First-principles data

With a learned potential (on structures that it relaxed and DFT didn't), we obtain for Hg2NiTeO6 (space group R-3) (ion: O, by: vacancy, directions: 1) an O vacancy migration barrier along the lowest-energy path (machine-learning potential) of 1.48 eV.
With a learned potential (on structures that it relaxed and DFT didn't), we obtain for Li2CuW2O8 (space group P-1) (ion: O, by: vacancy, directions: 1) an O vacancy migration barrier along the lowest-energy path (machine-learning potential) of 1.00 eV.
Calculations on lithium orthotantalate (Li3TaO4) (space group P2/c, #13) (ion: O, by: vacancy, directions: 1) with a learned potential (on structures that it relaxed and DFT didn't) yield an O vacancy migration barrier along the lowest-energy path (machine-learning potential) of 0.83 eV.
With a learned potential (on structures that it relaxed and DFT didn't), we obtain for Sc6ReO12 (space group R-3, #148) (ion: O, by: vacancy, directions: 1) an O vacancy migration barrier along the lowest-energy path (machine-learning potential) of 1.09 eV.